crystal, symmetry, case, theory, remark, result, measured
Li2PdH6, Fm-3m, -, DFT (LDA), -, calculated E_g 1.58 eV, -
Sc2AuAl3, R-3m, -, DFT-HSE06, -, electronic density of states near the Fermi level (within about 0.2 eV) 0.631 states/eV per atom, -
Mg4ZnO5, R3m, -, DFT-PBEsol, -, c33 223.8 GPa; c44 38.00 GPa; Poisson's ratio (Hill) 0.340; longitudinal sound speed in the polycrystalline material 7.359 km/s; transverse elastic wave velocity in the polycrystal 3.620 km/s; Debye temperature (elastic) 529.8 K, -
K2HfF4Br2, C2/m, -, DFT-PBEsol, -, mean clamped-ion dielectric constant 2.297; zero-frequency electronic refractive index (directional average) 1.516, -
In5Al2As5P2, R3m, -, PET-MAD-S 1.6 (machine-learned potential), -, incompressibility 62 GPa, -
CsNa2Bi, Pmmn, -, DFT-HSE06, -, V/N 41.4 Å³ per atom, -
ZrTiO4, Pc, -, DFT-r2SCAN, doubtful: two programs disagree under PBEsol, E_f -3.52 eV/atom, ZrTiO4 (Pbcn): formation enthalpy -2024.1 kJ/mol (298 K)
corundum V2O3, -, -3% biaxial strain in the (10-10) plane, MACE-MPA-0 (machine-learned potential), without LO-TO splitting, maximum zone-center phonon frequency (no LO-TO splitting) 677 cm-1, -
Sr2InBiO6, C2/m, -, DFT-r2SCAN, -, density 6.937 g/cm3; mean distance to the closest neighbouring atom 2.181 Å; a 10.13 Å; unit cell dimension b 5.848 Å; c-axis length 5.904 Å; conventional-cell β 125.4 degrees, -
KMg4SbBi2, P4/mmm, "+2.4% uniaxial strain along [001], other dimensions held", PBEsol+D3(BJ), -, "strain energy 2.500 meV per atom; uniaxial stress (+ tensile, − compressive) 1.117 GPa", -
LiInSe2, I41/amd, -, HSE06@PBE, -, calculated E_g 1.02 eV, LiInSe2 (Pna21): band gap 2.86 eV
Sc2GaAl2N5, R3m, -, r2SCAN0, -, V/N 9.6 Å³ per atom, -
Ag2Zn2AlGaTe6, P1, at 1.5 GPa, DFT-HSE06, -, d_max from Al to its first coordination shell 2.663 Å; volumetric change -3.033 %, -
RbK3Tl2I6, C2, -, DFT-r2SCAN, doubtful, directional harmonic mean hole mass ⟨1/m_h*⟩⁻¹ 0.986 m₀, -
CaLaLiS3, C2/m, -, DFT-PBEsol, -, calculated E_g 1.38 eV, -
K2Na2OSe, P4mm, +1.6% biaxial strain in the (100) plane, PET-OMat-S (machine-learned potential), -, V/N 24.1 Å³ per atom, -
CaMgPH, R-3m, +2% biaxial strain in the (11-20) plane, MACE-MPA-0 (machine-learned potential), -, lowest zone-center optical phonon frequency (negative if imaginary) 103.2 cm-1, -
Hf2ZrGa3, Cmmm, +2.25% biaxial strain in the (001) plane, DFT-HSE06, without LO-TO splitting, maximum zone-center phonon frequency (no LO-TO splitting) 213 cm-1, -
CaMgSn2O6, Imm2, -, rigid-ion Morse (force field), -, V/N 12.0 Å³ per atom, -
MgPb2ZnTe4, R3m, -, DFT-r2SCAN, -, m_e* 0.51 m₀, -
In4GeS3, I4/mmm, -, DFT-HSE06, -, E_f -0.34 eV/atom, -
Zn3AsBr2Cl, Pm, -, DFT-PBEsol, -, incompressibility 23 GPa, -
Ca5NbO6, C2/m, -, WC, "doubtful: a missing or small moment may come from starting with too little spin, or none", electronic density of states near the Fermi level (within about 0.4 eV) 0.492 states/eV per atom, -
Ba2CaAl, P4/mmm, -, DFT-r2SCAN, -, density 3.166 g/cm3; mean distance to the closest neighbouring atom 3.714 Å; a 4.210 Å; c-axis length 10.11 Å; average nearest-neighbor distance at the 13-coordinate Ba site 4.012 Å, -